Computed values

Formula; Symmetry; Method; min. optical phonon freq. at Γ (imag. as negative) [1/cm]
D022-Ni3Ti; -; PET-OMat-S (machine-learned potential); 183.9
Y6As2P3Te; C2/m; MACE-MPA-0 (machine-learned potential); 72.12
PdNb2Ta8; C2/m; SevenNet-0 (machine-learned potential); 49.17
MgTl2FCl3; Immm; CHGNet 0.3.0 (machine-learned potential); -124.0